rhombohedral lanthanum aluminium oxide [R3̄c], H-H pair (Hᵢ–Hᵢ) / r2SCAN meta-GGA / metastable transition level ε(2+/+) measured from the VBM: 3.82 eV / metastable transition level ε(+/0) measured from the VBM: 1.21 eV
theta-aluminum(III) oxide, Si-vacancy pair (Si_Al–V_O) / HSE06 hybrid DFT (remark: Si_Al–v_O(+3) is lower with its parts further apart) / metastable transition level ε(3+/2+) measured from the VBM: 3.18 eV / metastable transition level ε(3+/2+) measured down from the CBM: 3.39 eV